DFT results

r²SCAN+rVV10 gives h-BN-like Al$_{0.83}$Sc$_{0.17}$N with 12.5% Y substitution on the cation sublattice, layers constrained to be planar (no applied stress, one SQS realization with cell contents Al$_{34}$Sc$_8$Y$_6$N$_{48}$) (remark: not checked against measurements) an energy difference from the wurtzite phase, E − E$_{wurtzite}$ of 142.5 meV per formula unit.